Computed values

PW6B95-D3(BJ)//ωB97X-D3(BJ) predicts that the formation of Rh(CH₂CHCH₂)₂(N(CH₃)₂) and SiH₃CH₂CHCH₂ from Rh(CH₂CHCH₂)₃ and SiH₃N(CH₃)₂ by gas-phase ligand exchange (remark: not checked against measurements) has a heat of reaction ΔH at 298 K of 122.5 kJ/mol.
RPBE//PBE0-D3(BJ) predicts that the gas-phase reaction CH3NHCH2CH2N(CH3)CH3 → CH3N(CH3)CH2CH2NCH2 + H2 (remark: not checked against measurements) has a ΔH_rxn at 298 K of 78.9 kJ/mol.